DFT results

compound & symmetry & theory & remark & highest zone-center phonon [cm⁻¹] \\
\hline
Ag3Sn & Pm-3m & DFT (PBEsol) & without LO-TO splitting & 150 \\